[rVV10] BrPb₈S₉Se₂Sn₄ in Cm, close pair: lattice constant a = 12.22 Å, lattice constant b = 17.15 Å, lattice constant c = 12.81 Å, shortest distance between the two Br atoms = 4.215 Å
[r2SCAN+rVV10] Zr2Ag2In3Sn in Fmmm: density of states within about 0.4 eV of the Fermi level = 0.330 states/eV per atom, energy of mixing from ZrAgIn2 and ZrAgSn2 in the P4/mmm structure = -18.99 meV/atom